Simulation summary

Task: estimate the r2SCAN+U result for CdCuO2 in C2/m (temperature: 300).
Answer: 4-phonon to total scattering rate ratio τ_4ph⁻¹/τ_tot⁻¹ for heat-carrying modes (phonon BTE, r2SCAN+U, 300 K) 8.0 % and Λ_50 (r2SCAN+U phonon BTE, 300 K) 33.0 nm